DFT results

formula, space group, system, functional, remark, result, lab value
trigonal ZrHfNbN₃, P3m1, -, optB88-vdW, -, density of states within about 0.2 eV of the Fermi level 0.343 states/eV per atom, -
rhombohedral MgTe, R3m, biaxially strained by -1% in the (0001) plane, GGA-PBEsol, -, "energy relative to the unstrained cell 1.257 meV/atom; mean in-plane stress, positive in tension -0.608 GPa", -
rhombohedral CuAl₄Si, R3̄m, -, HSE, -, calculated band gap 0.00 eV, -
rhombohedral Na₂SiSeO₆, R3, -, r2SCAN+D3(BJ), -, lowest optical phonon at the zone centre (negative if imaginary) 211.5 cm⁻¹; mean electronic relative permittivity 3.049; long-wavelength refractive index (mean over directions) 1.746; birefringence (extraordinary less ordinary index) -0.201, -
ZrAuGa, F-43m, -, PET-OMAD-S (machine-learned potential), -, volume 20.1 Å³/atom, -
rhombohedral InGa₂B₂Sb₅, R3m, -, GGA-PBEsol, -, energy of formation 0.29 eV/atom, -
Cu2Ni, Cmcm, -, r²SCAN, -, density 9.301 g/cm³; mean distance to the nearest neighbour 2.468 Å; lattice constant a 7.485 Å; lattice constant b 4.322 Å; lattice constant c 4.101 Å; mean distance from the Ni site to its 12 nearest neighbours 2.496 Å, -
D03 Fe₃Al, -, biaxially strained by +1% in the (001) plane, HSE12s, "doubtful: the cells may be in different spin or electronic states, so their differences needn't come from the stated change", "density of states within about 0.2 eV of the Fermi level 0.449 states/eV per atom; spin polarisation near the Fermi level -51.53 %; largest spin moment on one atom 3.275 μB; energy relative to the unstrained cell -28.10 meV/atom; mean in-plane stress, positive in tension -10.99 GPa", "unstrained Fe3Al (Fm-3m): ordered moment 2.2 μB (for Fe, Fe site with eight Fe neighbours)"
tetragonal La₂SnSe, P4/mmm, -, GGA-PBEsol, -, density of states within about 0.2 eV of the Fermi level 0.288 states/eV per atom; mean Fermi velocity 4.308 10⁵ m/s; shear modulus (Hill average) 31.39 GPa; Young's modulus (Hill average) 80.15 GPa; elastic constant C11 95.27 GPa; elastic constant C12 66.45 GPa, -
orthorhombic MgAlB₄, Immm, -, r2SCAN+D3(BJ), -, density of states within about 0.2 eV of the Fermi level 0.120 states/eV per atom, -
Ta2Mo3, Fmmm, -, TM, -, density of states within about 0.2 eV of the Fermi level 0.577 states/eV per atom, -
cubic TiMoNiAl, F4̄3m, -, HSE, -, energy of formation -0.21 eV/atom, -
NaGaSe2, I-42d, -, HSE, -, calculated band gap 2.85 eV, -
hexagonal RhCu₃, P6̄m2, -, mBEEF, -, volume 12.1 Å³/atom, -
In2Al2PSbAs2, Pm, -, r²SCAN, without LO-TO splitting, top optical phonon 383 cm-1, -
Mg4IrPdIn2, P-6m2, -, HSE, -, density of states within about 0.2 eV of the Fermi level 0.438 states/eV per atom, -
triclinic ordered HfTe₀.₅Se₀.₅S₄, P1̄, -, rVV10, -, energy of formation -0.79 eV/atom, -
hexagonal ZnMoN₂, P6₃mc, biaxially strained by +1% in the (101̄0) plane, r2SCAN+rVV10, -, "density of states within about 0.2 eV of the Fermi level 0.021 states/eV per atom; energy relative to the unstrained cell 3.889 meV/atom; mean in-plane stress, positive in tension 5.859 GPa", -
monoclinic InAl₃Ga₃P₄Sb₃, Cm, -, HSE, -, energy of formation -0.38 eV/atom, -
YTi2Mn3, P4/mmm, -, DFT-LDA, -, density of states within about 0.2 eV of the Fermi level 1.057 states/eV per atom; spin polarisation near the Fermi level -51.28 %; largest spin moment on one atom 1.288 μB, -
cubic GaSb, Pa3̄, -, optB88-vdW, -, density of states within about 0.4 eV of the Fermi level 0.200 states/eV per atom, -
trigonal Mg₂HgZn₃Te₆, P3m1, -, r²SCAN, -, mean electron mass 0.10 m_e, -
orthorhombic RePt₂, Cmcm, -, r²SCAN, -, density 21.38 g/cm³; mean distance to the nearest neighbour 2.685 Å; lattice constant a 8.252 Å; lattice constant b 4.789 Å; lattice constant c 4.530 Å; mean distance from the Pt site to its 12 nearest neighbours 2.770 Å, -
trigonal AgInSe₂, P3m1, -, r2SCAN+SOC, doubtful: it includes the strain energy of another functional's geometry, energy of formation -0.44 eV/atom, AgInSe2 (I-42d): formation enthalpy -241.8 kJ/mol
tetragonal Al₄Sn, I4/m, -, MACE-MPA-0 (machine-learned potential), -, lowest optical phonon at the zone centre (negative if imaginary) 123.9 cm⁻¹, -
monoclinic YClBr₂, C2/m, biaxially strained by +1.5% in the (001) plane, DD-r2SCANH, -, calculated smallest direct gap 7.129 eV, -
Li2SiSeS2, Cc, -, LC-ωPBE, -, bulk modulus 38 GPa, -
orthorhombic Ti₅Cu, Cmmm, -, GGA-PBEsol, -, energy of formation 0.02 eV/atom, -
ZrSSe, P3m1, -, r2SCAN+D3(BJ), -, volume 24.1 Å³/atom, -
rhombohedral InAl₆N₇, R3m, -, HSE03, -, calculated band gap 2.31 eV, -
Mn9CoPt2, P-3m1, -, TM, not the ground state, density of states within about 0.4 eV of the Fermi level 1.091 states/eV per atom; spin polarisation near the Fermi level 7.70 %; largest spin moment on one atom 1.445 μB, -
trigonal AlGeSb, P3̄m1, in the GaGeSb lattice, HSE12s+SOC, -, calculated band gap 0.00 eV, -